Compound	Theory	Remark	Result
GaN channel with a Nb$_{0.6}$Al$_{0.4}$O$_{2.1}$ dielectric	r²SCAN with hybrid band edges	a learned potential made the glass	valence band offset (hole barrier) 1.272 eV
diamond (100) contacted by SnP$_3$	r²SCAN with HSE06 band edges	this method failed its lab check	electron Schottky barrier 3.50 eV; hole Schottky barrier 1.80 eV
orthorhombic Sr$_2$Si (100)/cubic InSb (110) heterostructure	r²SCAN+rVV10 with HSE06 band edges	-	valence band offset ΔE$_v$ (positive if lower in the substrate) -0.22 eV; conduction band offset ΔE$_c$ (positive if lower in the substrate) 0.48 eV
4H-SiC channel with a Hf$_{0.6}$P$_{0.4}$O$_{1.6}$N$_{0.4}$ dielectric	r²SCAN with hybrid band edges	a learned potential made the glass; this method failed a lab check: barrier for electrons	conduction band offset (insulator relative to the semiconductor) 1.714 eV
rhombohedral NaHoS$_2$ (10$\bar{1}$4)/cubic PtP$_2$ (100) heterostructure	r²SCAN+rVV10 with HSE06 band edges	4f levels left out	valence band offset ΔE$_v$ (positive if lower in the substrate) -1.83 eV; conduction band offset ΔE$_c$ (positive if lower in the substrate) -0.48 eV
3C-SiC channel with a Zr$_x$Sn$_{1-x}$O$_2$ (x = 0.6) dielectric	r2SCAN	a learned potential made the glass; this method failed its lab check	density of the insulating layer 5.477 g cm⁻³; ion-clamped dielectric constant of the insulator 4.143
orthorhombic PtSi (011) covered by rhombohedral Zr$_3$O (10$\bar{1}$1)	r²SCAN+rVV10	-	work of separation (WoS) 3.53 J m⁻²; minimum atom–atom distance between film and substrate 2.61 Å; ΔΦ (film relative to the substrate) -1.77 eV
tetragonal SrHCl (001)/rhombohedral MoS$_2$ (0001) heterostructure	r²SCAN+rVV10 with HSE06 band edges	-	valence band offset ΔE$_v$ (positive if lower in the substrate) -1.36 eV; conduction band offset ΔE$_c$ (positive if lower in the substrate) 2.27 eV
Hg$_{0.0625}$Cd$_{0.8125}$Mg$_{0.125}$Se/AlSb interface, pseudomorphic on Hg$_{0.125}$Zn$_{0.875}$Te(110)	HSE06 with spin–orbit coupling	-	valence band offset ΔE$_v$ (positive if lower in the second layer) -1.242 eV; calculated band gap of the first layer 1.426 eV; calculated band gap of the second layer 1.506 eV
crystalline W3ScN4 on amorphous HfO2 with 7 O/nm² between them	r²SCAN with HSE06 band edges	a learned potential made the glass; doubtful	hole Schottky barrier 3.142 eV
Fd-3m MgAl2O4(110) on Im-3m Nb(110)	r²SCAN+rVV10	this method missed its lab check	total (electronic + ionic) out-of-plane dielectric constant of the film 7.92
VTe$_2$/1L-GeSe junction	r²SCAN+rVV10 with HSE06 band edges	this method failed a lab check: a barrier's change between two contacts, against spectra	electron Schottky barrier 1.465 eV; hole Schottky barrier 0.405 eV
GaN channel with a Si$_{0.7}$Ta$_{0.3}$O$_{2.15}$ dielectric	r²SCAN with hybrid band edges	a learned potential made the glass	valence band offset (hole barrier) 2.281 eV
P63/mmc ZrNi3(0001) on Fm-3m ZrO2(111)	r²SCAN+rVV10	this method failed a lab check: work of separation	work of separation (WoS) 1.64 J m⁻²
amorphous Zn0.6Ho0.4O1.2 on monolayer MoSe2	r2SCAN	a learned potential made the glass; this method failed its lab check	density of the insulating layer 7.035 g cm⁻³; ion-clamped dielectric constant of the insulator 3.891
C2/c Nb2O5(100) on R-3m Ba3As2O8(0001)	r²SCAN+rVV10	-	work of separation (WoS) 0.63 J m⁻²; minimum atom–atom distance between film and substrate 2.11 Å; interfacial dipole energy 2.11 eV